Simulation summary

reaction Ru(Me-amd)2(CO)2* → Ru(CH3NC(CH3)NCH2)(Me-amd)(CO)2* + H* on Al-terminated RuAl(100), Me-amd: N,N'-dimethylacetamidinate
functional: harmonic transition-state theory on optB88-vdW//rev-vdW-DF2
remark: the same calculation in rev-vdW-DF2 missed its lab check on barriers
log10 of the reaction probability per collision from the gas (300 °C): -1.6